DFT-HSE06 predicts that SnPt2Se6 [C2/m] has a computed minimum direct energy gap of 1.586 eV. r2SCAN+D3(BJ) predicts that C₇H₅N₃O₆ [No. 2] (remark: doubtful: the cell isn't fully relaxed) has a computed minimum direct energy gap of 3.010 eV.